Simulation summary

We ran DFT (LDA) on InAl2As2Sb (space group Imm2) (+1.6% uniaxial strain along [010], other dimensions held) and found that its energy relative to the unstrained structure is 2.380 meV atom⁻¹ and its uniaxial stress σ (positive in tension) is 1.807 GPa.
We ran DFT-PBEsol on SrAl2Te4 (space group I422) (on the lattice of BaAl2Te4) and found that its C33 is 61.62 GPa, its C44 is 15.70 GPa, its Poisson's ratio (Hill) is 0.235, its aggregate compressional wave velocity VP is 2.852 km/s, its transverse acoustic velocity vT in polycrystalline form is 1.679 km/s and its θD from the mean sound velocity is 171.0 K.
When CdHgSe2 (space group R3m) (-2% biaxial strain in the (0001) plane) is calculated with DFT (LDA), the energy relative to the unstrained structure is 5.838 meV atom⁻¹ and the average in-plane stress (tensile positive) is -1.655 GPa.
When CdZn3S4 (space group P3m1) (+0.75% biaxial strain in the (10-10) plane) is calculated with DFT-PBE, the frequency of the lowest Γ-point optical mode (negative values denote imaginary frequencies) is 43.18 cm^-1 and the ε∞ (isotropic average) is 5.989.
We ran PET-OMAD-S (machine-learned potential) on ZrSiC2 (space group Pm) and found that its ΔHf is -0.12 eV per atom.
When YbMg2Bi2 (space group P-3m1) (+2.4% biaxial strain in the (0001) plane, other dimensions held) is calculated with DFT-PBE (remark: without LO-TO splitting), the ω_max(Γ) is 209 cm^-1.
When wurtzite SiGe (space group P6_3mc) is calculated with revTPSS (remark: doubtful: it includes the strain energy of another functional's geometry), the ΔHf is 0.05 eV per atom.
When ScAlN2 (space group R-3m) is calculated with DFT (LDA) (remark: doubtful: it includes the strain energy of another functional's geometry), the ΔE vs. P4/mmm order is -106.1 meV atom⁻¹.
We ran DFT-PBEsol on Ba2ZrTiO6 (space group P4/mmm) (at 8 GPa) and found that its me* is 0.57 m_0.
When Hf4Al3C6 (space group P63/mmc) is calculated with DFT-r2SCAN (remark: doubtful), the c is 32.67 Å.
We ran PET-OMAD-S (machine-learned potential) on Ga6AlN2As5 (space group Cm) and found that its V/N is 18.8 Å³/atom.
When In2GaP2As (space group P3m1) is calculated with DFT-PBEsol, the V/N is 24.5 Å³/atom.